Simulation summary

freestanding (112)-oriented tetragonal Hf$_{0.5}$Zr$_{0.5}$O$_{2}$ (P42/nmc) thin film with a thickness of 8 cation layers, indexed on a 3.6 × 3.6 × 5.2 Å cell, Hf and Zr in alternate planes, in-plane lattice relaxed, with areas as cut, bare by r2SCAN+rVV10 (remark: not checked against measurements; the film left that phase as it relaxed, and what it became depends on the search) -> surface excess energy per unit area relative to the parent crystal, averaged over both sides 1.758 J m-2, relative energy ΔE referenced to monoclinic P21/c bulk 597.9 meV per cation, magnitude of the vacuum-level offset between the two faces 0.00 eV
freestanding (100)-oriented tetragonal ZrO$_{2}$ (P42/nmc) thin film with a thickness of 4 cation layers, Miller indices referred to a 3.6 × 3.6 × 5.2 Å cell, clean surface by LDA on r2SCAN+rVV10 geometries (remark: not checked against measurements; the film left that phase as it relaxed, and what it became depends on the search) -> surface excess energy per unit area relative to the parent crystal, averaged over both sides 1.325 J m-2, relative energy ΔE referenced to monoclinic P21/c bulk 828.5 meV per cation, magnitude of the vacuum-level offset between the two faces 0.00 eV
a free-standing (110) film of 5 cation layers cut from polar orthorhombic (Pmn21) HfO2, indexed on a 3.4 × 5.1 × 3.8 Å cell, in-plane lattice relaxed, with areas as cut, bare by r2SCAN on r2SCAN+rVV10 geometries (remark: not checked against measurements; the film left that phase as it relaxed, and what it became depends on the search) -> surface excess energy per unit area relative to the parent crystal, averaged over both sides 1.198 J m-2, relative energy ΔE referenced to monoclinic P21/c bulk 473.8 meV per cation, magnitude of the vacuum-level offset between the two faces 0.00 eV
a free-standing (001) film of 2 cation layers cut from brookite (Pbca) TiO2, indexed on a 9.2 × 5.4 × 5.1 Å cell, bare by r2SCAN on r2SCAN+rVV10 geometries (remark: not checked against measurements; the film left that phase as it relaxed, and what it became depends on the search) -> surface excess energy per unit area relative to the parent crystal, averaged over both sides 0.716 J m-2, magnitude of the vacuum-level offset between the two faces 0.00 eV